Simulation summary

Within DFT (PBEsol), Ga2SiO5 (space group Cmcm) is found to have a highest zone-center phonon frequency of the computed cell of 910.5 cm⁻¹.
Within r²SCAN+rVV10, Ca₂MnGaO₅ (space group Cm, monoclinic) is found to have a D(E) averaged from about 0.4 eV below to about 0.4 eV above EF of 0.068 states/eV per atom, a spin polarization near the Fermi level of 100 % and a largest local spin magnetic moment μ_spin of 3.465 μB.
A neutral Zr vacancy defect in ZrMnPt₂ (space group P4/mmm, tetragonal) (32-atom cell, from the pure elements) was studied in DFT (r2SCAN), where its E_f equals 2.02 eV.
C substituting for N (6-fold site) in Ba2VN3 (space group Cmcm) (1 in 18) was studied in PBEsol+SOC, where its net magnetic moment of the simulation cell (spin only) equals 0.999 μB, its largest local spin magnetic moment μ_spin equals 0.229 μB and its largest orbital moment magnitude on any atom equals 0.000 μB.
Neutral antisite Ni on the Zn sublattice (site 1 of 5) in Y₂NiZn₇ (space group P4̄m2, tetragonal) (30-atom cell) was studied in TM, where its D(E) averaged from about 0.4 eV below to about 0.4 eV above EF equals 0.597 states/eV per atom.
Ga substituting for Ge in BaPd₃Ge (space group Imma, orthorhombic) (1 in 6) was studied in hybrid DFT (HSE06), where its ΔE_sub equals -0.05 eV.
A neutral N interstitial in Pd6AgBi (space group P4/mmm) (32-atom cell, from the pure elements) was studied in r²SCAN+SOC (remark: doubtful: it includes the strain energy of another functional's geometry), where its E_f equals 2.28 eV.
Within DFT (r2SCAN), Zr₄NiGe(100) surface (space group I422, tetragonal) (9.7 Å film) is found to have a surface energy γ of 2.11 J m-2.
Nb substituting for Ru in RuAl₂ (space group Fddd, orthorhombic) (1 in 8) was studied in hybrid DFT (HSE06) (remark: doubtful: it includes the strain energy of another functional's geometry), where its ΔE_sub equals 3.41 eV.
Within rVV10, a sheet of aluminum oxychloride (space group Pca2₁, orthorhombic) (1 layer) is found to have a conduction band minimum below the vacuum level of 4.06 eV.
Within hybrid DFT (HSE06), neutral antisite Ta on the Nb sublattice (site 2 of 3) in ordered Ta₀.₂₅Nb₀.₇₅N (space group Amm2, orthorhombic) (24-atom cell) is found to have a theoretical ε(lowest unoccupied) − ε(highest occupied) of 0.000 eV.
Within hybrid DFT (HSE06), a (111) film of YbTl₃ (about 8 Å thick) (remark: 4f levels left out) is found to have a theoretical bandgap of 0.00 eV.
Sc3Zr (space group C2/m) was studied in hybrid DFT (HSE06), where its D(E) averaged from about 0.4 eV below to about 0.4 eV above EF equals 1.211 states/eV per atom.
YTlGeBr₆ (space group P312, trigonal) was studied in mBEEF (remark: doubtful: it includes the strain energy of another functional's geometry), where its E_form equals -1.46 eV per atom.
Sb substituting for Te (site 1 of 2) in Hf2Se3Te (space group P3m1) (1 in 8) was studied in r²SCAN+D3(BJ), where its D(E) averaged from about 0.4 eV below to about 0.4 eV above EF equals 0.147 states/eV per atom.
Within HSE06+D3, a sheet of Hf₄ZrS₅Se₅ (space group Cm, monoclinic) (1 layer) is found to have a theoretical bandgap of 1.51 eV.
Within hybrid DFT (HSE06), ordered CdS₀.₈Te₀.₂(100) surface (space group I4̄m2, tetragonal) (6.3 Å film) is found to have a theoretical lowest direct bandgap of 1.889 eV. As measured, CdS0.8Te0.2 (alloy, wurtzite, P63mc) has an optical gap of 2.0 eV (film, direct allowed transition, optical transmission).
Within vdW-DF-C09, the (110) surface of HfTiMoNi (space group P4mm) (6.7 Å film) is found to have a workfunction of 3.93 eV.
Within DFT (PBEsol), Y substituting for Ba (10-fold site) in Ba₄OBr₆ (space group P6₃mc, hexagonal) (1 in 16) (remark: doubtful: two programs disagree under PBEsol) is found to have a largest local spin magnetic moment μ_spin of 0.110 μB.
Within r²SCAN+D3(BJ)-ATM, BaIrIn₂(110) surface (space group Cmcm, orthorhombic) (12.3 Å film) is found to have a workfunction of 3.93 eV.
Within DFT-LDA, Si substituting for C (next to 1 Hf and 5 Ti) in Hf2Ti3C4 (space group C2/m) (1 in 12) is found to have a D(E) averaged from about 0.4 eV below to about 0.4 eV above EF of 0.320 states/eV per atom.
tetragonal magnesium cobalt hydride was studied in B3LYP, where its theoretical largest Eg near the Fermi energy equals 1.750 eV and its theoretical ε(lowest unoccupied) − ε(highest occupied) equals 1.750 eV. In the lab, it shows a band gap of 2.0 eV (empty Mg p-states to valence band edge, X-ray absorption and emission).
Within r²SCAN+rVV10, Sb substituting for Sn in SrIrZnSn (space group R3m, rhombohedral) (1 in 8) is found to have a D(E) averaged from about 0.4 eV below to about 0.4 eV above EF of 0.399 states/eV per atom.
Within DFT (r2SCAN), BaScSn (space group P4/nmm, tetragonal) is found to have a D(E) averaged from about 0.2 eV below to about 0.2 eV above EF of 1.155 states/eV per atom.